Computed values

With rev-vdW-DF2, we obtain for the reaction CO2* → CO* + O* on Al/Ni-terminated NiAl(110) precovered with 4.3 CO per nm² (0.94 nm² of surface per periodic cell) (remark: the saddle is mainly another motion than the bond's breaking) a length of the breaking O-C bond in the transition state of 1.38 Å, a modulus of the imaginary harmonic frequency of the transition structure on a rigid slab of 101 cm⁻¹, a Bader charge on the adsorbate in the transition state (net) of -1.12 e and a zero-point energy contribution to the forward activation barrier of -0.01 eV.
Calculations on HCOOH* dissociation to CHOH* + O* on Cl/Mo(110) with 5.3 Cl atoms/nm² (1.12 nm² of surface per periodic cell) with rev-vdW-DF2 (remark: the barrier may be too high, as the path starts above the reactants' lowest state; the layer rearranges into a higher form than its reference, and a lower one may exist) yield a length of the breaking O-C bond in the transition state of 1.69 Å, a modulus of the imaginary harmonic frequency of the transition structure on a rigid slab of 164 cm⁻¹, a Bader charge on the adsorbate in the transition state (net) of -0.93 e and a zero-point energy contribution to the forward activation barrier of -0.03 eV.
With rev-vdW-DF2, we obtain for the reaction CO2* → CO* + O* on Ru(0001) precovered with 5.9 O per nm² (1.02 nm² cell) (remark: the barrier may be too high, as the path starts above the reactants' lowest state) a length of the breaking O-C bond in the transition state of 1.73 Å, a modulus of the imaginary harmonic frequency of the transition structure on a rigid slab of 380 cm⁻¹, a Bader charge on the adsorbate in the transition state (net) of -0.76 e and a zero-point energy contribution to the forward activation barrier of -0.06 eV.
Calculations on the dissociation of adsorbed HCOOH into adsorbed CHOH and O on CO-precovered Rh(111) (9.9 CO per nm²) (1.01 nm² of surface per periodic cell) with rev-vdW-DF2 (remark: the barrier may be too high, as the path starts above the reactants' lowest state) yield a length of the breaking O-C bond in the transition state of 1.97 Å, a modulus of the imaginary harmonic frequency of the transition structure on a rigid slab of 308 cm⁻¹, a Bader charge on the adsorbate in the transition state (net) of -0.31 e and a zero-point energy contribution to the forward activation barrier of -0.06 eV.
Calculations on the dissociation of adsorbed cyclo[CH(O)CHCHCHCH] into adsorbed Cp and O on Ir(111) with rev-vdW-DF2 yield a length of the breaking O-C bond in the transition state of 1.92 Å, a modulus of the imaginary harmonic frequency of the transition structure on a rigid slab of 396 cm⁻¹, a Bader charge on the adsorbate in the transition state (net) of -0.69 e and a zero-point energy contribution to the forward activation barrier of -0.06 eV.
Calculations on the reaction CO2* → CO* + O* on Al/Co-terminated CoAl(110) with rev-vdW-DF2 yield a length of the breaking O-C bond in the transition state of 1.64 Å, a modulus of the imaginary harmonic frequency of the transition structure on a rigid slab of 312 cm⁻¹, a Bader charge on the adsorbate in the transition state (net) of -1.25 e and a zero-point energy contribution to the forward activation barrier of -0.03 eV.